Calculated properties

Task: estimate the r²SCAN result for ordered Ta0.3Nb0.7 [C2/m, No. 12].
Answer: atomic volume 18 A^3/atom

Task: estimate the r²SCAN result for YRuGa4 [Pmma, No. 51].
Answer: mean Bader charge on yttrium atoms 1.65 e, mean Bader charge on ruthenium atoms -1.07 e and mean Bader charge on gallium atoms -0.14 e

Task: estimate the HSE result for Cs2AgSb [Cmcm].
Answer: computed minimum direct energy gap 1.76 eV, computed SOC-corrected band gap 1.73 eV and computed minimum vertical band gap in the presence of SOC 1.74 eV

Task: estimate the r²SCAN result for Na2ZnSi2O6 [C2/c].
Answer: slope of Eg versus pressure 55.9 meV/GPa, computed dE_g/d ln V -4.12 eV, computed direct band gap deformation potential ∂Eg,dir/∂ln V -4.12 eV and bulk modulus B 73.7 GPa

Task: estimate the r²SCAN result for CaLaMgAg [P4mm, No. 99].
Answer: nearest-neighbour Ca–Ag distance 3.23 angstrom, nearest-neighbour La–Ag distance 3.29 angstrom and nearest-neighbour Ca–Mg distance 3.42 angstrom

Q: What does r²SCAN give for Mg6Si2N [Fm-3m, No. 225]?
A: The 450 nm reflectance is 61 %, the 550 nm reflectance is 54 %, the 633 nm reflectance is 57 % and the 650 nm reflectance is 55 %.

Task: estimate the r²SCAN result for LaAg4Al8 [I4/mmm, No. 139].
Answer: unscreened Drude plasma frequency ħω_p 4.53 eV, smallest principal value of unscreened ħω_p 4.44 eV, energy of the lowest-lying plasmon 13.75 eV, Q_LSP (−ε′/ε″) at 633 nm 0.26, solar absorptance of an opaque sample 32 % and visible light transmittance of a 10 nm film 14 %

Task: estimate the r²SCAN result for Hf6Os7Al16 [Fm-3m].
Answer: plasma frequency 2.07 eV, rms band velocity at the Fermi level 2.08 ×10⁵ m/s and bulk resistivity × electron mean free path 28.8 ×10⁻¹⁶ Ω m²